NiAs₂S₄ [P2₁/c, no. 14]; r²SCAN+rVV10; volumetric mass density 3.98 g/cc; atomisation energy per atom 3.46 eV per atom; density of states at the Fermi level 0.349 per eV per atom
MgMo3Co4Ge4 [I-42m], (213) surface, no spin; r²SCAN+rVV10 (remark: may be polar); surface energy 2.67 J m-2
SnIr₂O₇ [P4₂/mmc, no. 131]; r²SCAN+rVV10; formation enthalpy -0.91 eV per atom
(001)-oriented Na₂Mg₃Pb₂ surface [P4̄2c, no. 112]; DFT-r2SCAN; surface energy 0.41 J m-2